Calculated properties

At the PBE level, BaCuF2 (Fm-3m) shows a calculated band gap of 0.00 eV.

According to LDA, RbPt4Pb (Cmmm) has a volume of 20.5 Å³/atom.

At the r2SCAN+rVV10 level, Ag2ScAlSe4 (I-4) shows an energy of formation of -0.90 eV/atom.

At the a test of r2SCAN's magnetic order (no splitting calculated) level, CoGaS2Cl (C222) shows a mean altermagnetic splitting in HSE06 of 0.000 eV.